Calculated properties

Compound & Space group & Case & Theory & Result \\
\hline
NbWTe4 & - & sheet, +1% uniaxial strain in its plane, at right angles to a shortest lattice vector & r2SCAN meta-GGA & work function 5.06 eV \\
Ag$_{3}$VTe$_{4}$ & #215 & - & B1WC & calculated band gap 1.45 eV \\
Al$_{3}$NiPt & #156 & - & MS0 & density of states within about 0.2 eV of the Fermi level 0.200 states/eV per atom \\
TiNi$_{4}$Cu$_{5}$ & #123 & - & GGA-PBEsol & density of states within about 0.2 eV of the Fermi level 1.154 states/eV per atom \\
SrCo$_{2}$SiGe & #107 & using the SrRh$_{2}$SiGe cell parameters & TM & density of states within about 0.2 eV of the Fermi level 0.607 states/eV per atom; spin polarisation near the Fermi level 25.45 %; largest spin moment on one atom 0.446 μB \\
InAl$_{7}$As$_{7}$P & #8 & under biaxial strain of +3% in the (100) plane & GGA-PBEsol & volume 24.2 Å³ per atom \\
Mn4Fe2GaGe & Pmmm & - & r2SCAN meta-GGA & spin polarisation near the Fermi level 26.02 %; largest spin moment on one atom 2.708 μB \\
MgVF$_{6}$ & #123 & P4/mmm-ordered, unlike-pair fraction 67% & CHGNet 0.3.0 (machine-learned potential) & energy relative to the Fm-3m order 33.96 meV/atom \\